Computed values

| formula | space group | case | functional | remark | result | lab value |
|---|---|---|---|---|---|---|
| ordered Sn₀.₅Ge₀.₅S₀.₅Se₀.₅ | Pm | sheet, 4 layers | rVV10 | - | m_h* (harmonic average over directions) 0.457 m0 | - |
| ordered In₀.₆Al₀.₄As | Imm2 | - | DFT-LDA | - | m_h* (harmonic average over directions) 0.068 m0 | - |
| Li₄NF | I4₁/a | - | LAK | doubtful | m_h* (harmonic average over directions) 4.707 m0 | - |
| ordered Sn₀.₂₅Ge₀.₁₂₅Si₀.₆₂₅ | Amm2 | - | r2SCAN meta-GGA | doubtful: the gap is so narrow that the bands may be inverted | m_h* (harmonic average over directions) 0.149 m0 | - |
| ordered BeZn₂Te₁.₅Se₁.₅ | Cm | - | DFT (PBEsol) | - | m_h* (harmonic average over directions) 0.256 m0 | - |
| Cd₃F₂BrCl₃ | Fmm2 | - | optB88-vdW | doubtful | m_h* (harmonic average over directions) 1.901 m0 | - |
| 3R-MoSe₂ | R3m | - | r2SCAN meta-GGA | - | m_h* (harmonic average over directions) 0.829 m0 | MoSe2 (phase not stated): hole mass = 0.75 m_e (monolayer, spin-resolved, heavier of two spin-split valence bands) |
| ordered ZnSe₀.₃₇₅S₀.₁₂₅Te₀.₅ | I4̄m2 | - | DFT (PBEsol) | - | m_h* (harmonic average over directions) 0.193 m0; alloy formation enthalpy from the P4̄m2 parent compounds Zn₂SeTe and Zn₂STe 1.690 meV/atom | - |
| BiBr3 | P-31m | - | rSCAN | - | m_h* (harmonic average over directions) 1.205 m0 | - |
| ordered Mg₀.₅Cd₀.₂₅Zn₀.₂₅O | Pmm2 | - | DFT (PBEsol) | - | m_h* (harmonic average over directions) 1.272 m0; maximum zone-centre vibrational frequency of the computational cell 540.0 cm-1 | - |
| ordered SnS₁.₅Se₀.₅ | Pm | sheet, 2 layers | DFT-LDA | - | m_h* (harmonic average over directions) 0.443 m0 | - |
| AgInI4 | P2/m | - | PBE+D3(BJ) | - | m_h* (harmonic average over directions) 0.826 m0; polycrystalline shear modulus in the Voigt-Reuss-Hill approximation 8.53 GPa; polycrystalline Young's modulus (Hill) 22.01 GPa; Poisson's ratio ν_H in the Hill approximation 0.290 | - |
| Na4CrSO8 | Amm2 | - | DFT (PBE) | - | m_h* (harmonic average over directions) 3.998 m0 | - |
| ordered PbZr₀.₅Hf₀.₂₅Ti₀.₂₅O₃ | Amm2 | - | DFT (PBE) | doubtful | m_h* (harmonic average over directions) 0.581 m0 | - |
| ZnSiN₂ | P2₁/c | - | DFT-LDA | doubtful | m_h* (harmonic average over directions) 1.213 m0 | - |
| W₂MoS₅Se | Cm | sheet, 1 layer | DFT-LDA | - | m_h* (harmonic average over directions) 0.654 m0 | - |
| ordered K₀.₅Rb₀.₅YCdAs₂ | Cm | - | DFT (PBEsol) | - | m_h* (harmonic average over directions) 0.377 m0; alloy formation enthalpy from the Cmc21 parent compounds RbYCdAs₂ and KYCdAs₂ 0.547 meV/atom | - |
| orthorhombic PbO | - | sheet, 3 layers | DFT-LDA | - | m_h* (harmonic average over directions) 2.523 m0 | - |
| ordered InTe₀.₅Se₀.₅ | Cm | - | r²SCAN+D3(BJ) | - | m_h* (harmonic average over directions) 0.199 m0 | - |
| Y5In3O12 | P1 | - | DFT (PBEsol) | doubtful | m_h* (harmonic average over directions) 3.438 m0 | - |
| ordered Ge₂Sn₀.₅Si₀.₅N₄ | Pm | - | r2SCAN meta-GGA | doubtful | m_h* (harmonic average over directions) 4.707 m0 | - |
| ordered Ga₀.₅Al₀.₅As₀.₅Sb₀.₅ | Cm | - | DFT (PBEsol) | - | m_h* (harmonic average over directions) 0.080 m0 | - |
| ordered ZnSe₀.₅Te₀.₅ | P3m1 | - | RPBE | - | m_h* (harmonic average over directions) 0.220 m0 | - |
| MgCdZnO₃ | P3m1 | - | DFT (PBE) | doubtful | m_h* (harmonic average over directions) 0.561 m0 | - |